crystal, case, theory, remark, optical dielectric constant ε_opt (E ∥ a), clamped-ion permittivity along the b axis, ε_∞ along c
TiO2 (rutile), "(100) film strained 25% of the way to the lattice of RhO2, space group Pnnm, the ideal rutile cell's axes", PBEsol on r²SCAN+rVV10 geometries, this method missed its lab check, 7.53, 7.50, 8.88
rutile TiO2, "(100) film clamped to the lattice of MoO2, space group C2, the ideal rutile cell's axes", DFT (PBEsol), the same calculation in PBEsol on the r2SCAN+rVV10 structure missed its lab check, 6.48, 6.81, 8.53
rutile TiO2 with 1 Mg_Ti and 1 V_O per 8-f.u. cell, "lowest arrangement found, (110) film at -2% biaxial strain, space group Cm, the ideal rutile cell's axes a ≤ b", DFT-LDA, the same calculation in PBEsol on the r2SCAN+rVV10 structure missed its lab check; for one orientation of the dopants, 6.00, 6.00, 6.74
SrTiO3 in its perovskite form, "(111) film at -1% biaxial strain, space group P-1, pseudocubic axes a ≤ b ≤ c", DFT-LDA, the same calculation in PBEsol on the r2SCAN+rVV10 structure missed its lab check, 6.30, 6.30, 6.32